* GeMgO$_{6}$Sc$_{2}$ (R3): DFT-PBEsol K$_{0}$ 167 GPa
* CsScCdF$_6$ (cesium scandium cadmium fluoride) (P312, trigonal): DFT-PBEsol cell volume per atom 20.2 Å³/atom